First-principles data

We ran HSE06@PBE on monoclinic In3AlGaAs5 in Cm (-1% uniaxial strain along [010]) and found that its calculated smallest direct gap is 0.823 eV.